{"compound": "clean AlN (10-10)", "system": "reaction Zn (adatom) + Al (top layer) → Zn (top layer) + Al (adatom) (an adatom's exchange into the top layer), periodic surface cell, 1.23 nm²", "method": "transition-state theory on r2SCAN+rVV10", "remark": "not checked against measurements", "log10(k/s⁻¹) at 1100 °C": 4.7, "log10(k/s⁻¹) at 1350 °C": 6.0, "log10(k/s⁻¹) at 1600 °C": 6.9}
{"compound": "monoclinic HfO₂", "system": "C-H pair (C_O–Hᵢ), on O bonded to 4 Hf at 2.20 Å on average, magnetization 1 μB per cell at charge -2 and 0 μB per cell at charge -3", "method": "HISS", "remark": "one charge is never the lowest (negative U); the pair isn't bound at some charges; such barriers missed their lab check, and real ones can be far lower", "classical barrier for electron capture at charge state -2 (configuration-coordinate diagram) [eV]": 0.68, "electron capture barrier from Marcus theory (initial charge state -2) [eV]": 0.67}
{"compound": "an interstitial H2 molecule in amorphous Ga2O3", "system": "mean over sites beside voids", "method": "HISS + transition-state theory with r2SCAN prefactors", "remark": "a learned potential made the glass; not checked against measurements", "log10 of the lowest-barrier hop rate per second, H₂ → H on metal + hydroxyl, charge 0, 100 °C": -0.6, "log10 of the lowest-barrier hop rate per second, H₂ → H on metal + hydroxyl, charge 0, 250 °C": 3.0, "log10 of the lowest-barrier hop rate per second, H₂ → H on metal + hydroxyl, charge 0, 400 °C": 4.9}
{"compound": "clean Ge(001)-2×1", "system": "reaction As (adatom) + Ge (top layer) → As (top layer) + Ge (adatom) (an adatom's exchange into the top layer), 2.56 nm² cell", "method": "r2SCAN+rVV10", "remark": "not checked against measurements", "reaction energy [eV]": -0.03, "energy of reaction to the product, lowest-energy site found [eV]": -0.23}